First-principles data

indium gallium oxide (amorphous, 3 In per 1 Ga), In atom (neighbours O at 2.08, 2.12, 2.23, 2.26, 2.27 and 2.31 Å; nearest metal In at 3.21 Å; 5.44 Å from the defect) at an O vacancy (charge +1; the missing O was bonded to 3 In and 1 Ga; nearest metals In at 2.1 Å, In at 2.1 Å, Ga at 2.4 Å, In at 2.6 Å and In at 3.6 Å)
functional: LAK on r²SCAN geometries
remark: a learned potential made the glass; it may ionize in a larger cell; this form is never the stable one in HSE06
s contribution to the local spin moment in the PAW sphere: 0.002 electrons
p-orbital spin population in the atom's PAW sphere: 0.001 electrons
d component of the site-projected spin magnetisation (PAW sphere): 0.000 electrons

amorphous In-Ga-Zn-O (In:Ga:Zn = 1:1:4), H atom (neighbours Zn at 1.77 Å (which has 4 O), Zn at 2.02 Å (4 O), In at 2.41 Å (5 O); nearest O at 2.36 and 2.50 Å) at interstitial H (charge 0; as H on metal; nearest metals Zn at 1.8 Å, Zn at 2.0 Å, In at 2.4 Å, Zn at 2.6 Å and In at 3.0 Å)
functional: HSE06 on r²SCAN geometries
remark: a learned potential made the glass; the structure isn't a minimum in HSE06; this form is never the stable one in HSE06
s contribution to the local spin moment in the PAW sphere: 0.185 electrons

amorphous Ga-Zn oxide (Ga:Zn = 1:1), Ga atom (neighbours O at 1.80, 1.84, 1.84 and 1.85 Å; nearest metal Zn at 2.79 Å; 3.42 Å from the defect) at an O vacancy holding one H (charge 0; as H on metal; the missing O was bonded to 1 Ga and 3 Zn; nearest metals Zn at 1.7 Å, Zn at 2.0 Å, Ga at 2.2 Å, Zn at 2.7 Å and Ga at 3.3 Å)
functional: DFT-r2SCAN
remark: a learned potential made the glass; this form is never the stable one in HSE06
s contribution to the local spin moment in the PAW sphere: -0.002 electrons
p-orbital spin population in the atom's PAW sphere: -0.003 electrons
d component of the site-projected spin magnetisation (PAW sphere): 0.000 electrons

amorphous In-Ga-Zn oxide (In:Ga:Zn = 3:2:1), Ga atom (neighbours O at 1.84, 1.85, 1.89 and 1.97 Å; nearest metal In at 3.15 Å; 7.52 Å from the defect) at an O vacancy (charge +1; the missing O was bonded to 1 In, 1 Ga and 1 Zn; nearest metals Zn at 2.1 Å, In at 2.4 Å, Ga at 2.4 Å, Ga at 2.6 Å and Zn at 3.2 Å)
functional: LAK on r²SCAN geometries
remark: a learned potential made the glass; this form is never the stable one in HSE06
s contribution to the local spin moment in the PAW sphere: 0.003 electrons
p-orbital spin population in the atom's PAW sphere: 0.005 electrons
d component of the site-projected spin magnetisation (PAW sphere): 0.001 electrons

amorphous Ga-Zn oxide (Ga:Zn = 1:2), Zn atom (neighbours O at 1.87, 1.94 and 1.95 Å; nearest metal Ga at 2.74 Å; 2.77 Å from the defect) at interstitial H (charge 0; as a hydroxyl; nearest metals Ga at 2.4 Å, Zn at 2.5 Å, Ga at 2.6 Å, Zn at 2.7 Å and Zn at 2.8 Å)
functional: DFT-r2SCAN
remark: a learned potential made the glass; this form is never the stable one in HSE06
s contribution to the local spin moment in the PAW sphere: 0.016 electrons
p-orbital spin population in the atom's PAW sphere: 0.026 electrons
d component of the site-projected spin magnetisation (PAW sphere): 0.020 electrons

amorphous In-Ga-Zn-O (In:Ga:Zn = 1:3:6), O atom (neighbours Ga at 1.87 Å (which has 5 O), Zn at 1.94 Å (4 O), Zn at 2.02 Å (5 O), Zn at 2.33 Å (5 O); 2.52 Å from the defect) at interstitial H (charge 0; as H on metal; nearest metals Zn at 1.8 Å, Zn at 1.8 Å, Zn at 2.1 Å, Zn at 2.4 Å and Ga at 3.0 Å)
functional: HSE06 on r²SCAN geometries
remark: a learned potential made the glass; the structure isn't a minimum in HSE06; this form is never the stable one in HSE06
s contribution to the local spin moment in the PAW sphere: 0.003 electrons
p-orbital spin population in the atom's PAW sphere: 0.093 electrons

amorphous InGaZnO4, In atom (neighbours O at 2.03, 2.08, 2.11 and 2.21 Å; nearest metal Ga at 2.95 Å; 2.33 Å from the defect) at an O vacancy (charge +1; the missing O was bonded to 1 In and 2 Ga; nearest metals Ga at 2.2 Å, In at 2.3 Å, Ga at 2.9 Å, In at 2.9 Å and Zn at 3.6 Å)
functional: HSE06 on r²SCAN geometries
remark: a learned potential made the glass; this form is never the stable one in HSE06
s contribution to the local spin moment in the PAW sphere: 0.068 electrons
p-orbital spin population in the atom's PAW sphere: 0.055 electrons
d component of the site-projected spin magnetisation (PAW sphere): 0.019 electrons

amorphous In-Ga-Zn-O (In:Ga:Zn = 1:1:2), O atom (neighbours Ga at 1.83 Å (which has 3 O), Zn at 2.01 Å (4 O), In at 2.23 Å (6 O), Zn at 2.50 Å (5 O); 2.92 Å from the defect) at an O vacancy (charge +1; the missing O was bonded to 1 Ga and 2 Zn; nearest metals Ga at 1.9 Å, Zn at 2.1 Å, Zn at 2.5 Å, Zn at 3.2 Å and Ga at 3.3 Å)
functional: HSE06 on r²SCAN geometries
remark: a learned potential made the glass; this form is never the stable one in HSE06
s contribution to the local spin moment in the PAW sphere: 0.005 electrons
p-orbital spin population in the atom's PAW sphere: 0.047 electrons